With r2SCAN, we obtain for Zn2GeSe4 (I-4, tetragonal) a static dielectric constant of 10.